Calculations on C on O's site next to La on Hf's site in monoclinic HfO2 in P21/c (charge +3, at a 3-fold site of O, C1 symmetry, atom: the defect's C, with 2 O and 2 Hf as neighbours) with r2SCAN meta-GGA yield a single-atom (Einstein) wavenumber (stiffest axis, with all other atoms held) of 1085 cm-1, a single-atom (Einstein) wavenumber (middle axis, with all other atoms held) of 999 cm-1 and a single-atom (Einstein) wavenumber (softest axis, with all other atoms held) of 518 cm-1.
Calculations on the point defect Al$_{\mathrm{Y}}$ in cubic Y$_2$O$_3$ in Ia-3 (charge -1, C1 but nearly C2 symmetry, atom: the defect's Al, with 4 O as neighbours) with r2SCAN meta-GGA yield a single-atom (Einstein) wavenumber (stiffest axis, with all other atoms held) of 440 cm-1, a single-atom (Einstein) wavenumber (middle axis, with all other atoms held) of 415 cm-1 and a single-atom (Einstein) wavenumber (softest axis, with all other atoms held) of 392 cm-1.
Calculations on the Be$_{\mathrm{Si}}$–P$_{\mathrm{Si}}$ center in 4H-SiC in P6$_3$mc (4H polytype, charge 0, C1 symmetry, atom: the defect's P, with 4 C as neighbours) with r2SCAN meta-GGA yield a single-atom (Einstein) wavenumber (stiffest axis, with all other atoms held) of 534 cm-1, a single-atom (Einstein) wavenumber (middle axis, with all other atoms held) of 514 cm-1 and a single-atom (Einstein) wavenumber (softest axis, with all other atoms held) of 496 cm-1.
Calculations on the N$_{\mathrm{i}}$–N$_{\mathrm{i}}$ center in wurtzite AlN in P6$_3$mc (charge +1, C1 symmetry, atom: one of the defect's two N, with 2 N and 2 Al as neighbours) with r2SCAN meta-GGA yield a single-atom (Einstein) wavenumber (stiffest axis, with all other atoms held) of 1075 cm-1, a single-atom (Einstein) wavenumber (middle axis, with all other atoms held) of 897 cm-1 and a single-atom (Einstein) wavenumber (softest axis, with all other atoms held) of 328 cm-1.
Calculations on Cd on Ga's site next to interstitial F in wurtzite GaN in P63mc (charge -1, C1 but nearly Cs symmetry, atom: the defect's F, with 3 Ga, 4 N and 1 Cd as neighbours) with r2SCAN meta-GGA yield a single-atom (Einstein) wavenumber (stiffest axis, with all other atoms held) of 473 cm-1, a single-atom (Einstein) wavenumber (middle axis, with all other atoms held) of 433 cm-1 and a single-atom (Einstein) wavenumber (softest axis, with all other atoms held) of 331 cm-1.
With RPBE, we obtain for the Mg$_{\mathrm{B}}$–N$_{\mathrm{B}}$ center in h-BN in P6$_3$/mmc (at the measured lattice, charge 0, C1 symmetry, atom: the defect's N, with 3 N as neighbours) a single-atom (Einstein) wavenumber (stiffest axis, with all other atoms held) of 1076 cm-1.